Task: estimate the DFT (r2SCAN) result for monoclinic Pd2AgGa8 (space group No. 12).
Answer: absorption cross section per unit volume of a small sphere in water from 400 to 700 nm 9.1 μm²/μm³ and absorption cross section per unit volume of a small sphere in water from 700 to 1350 nm 2.5 μm²/μm³